DFT results

crystal  space group  system  theory  remark  highest phonon wavenumber at q = 0 (without LO–TO splitting) [cm^-1]
BrF$_2$K  P6$_3$/mmc, No. 194  in the RbBrF$_2$ lattice  PET-MAD-S 1.6 (machine-learned potential)  without LO-TO splitting  474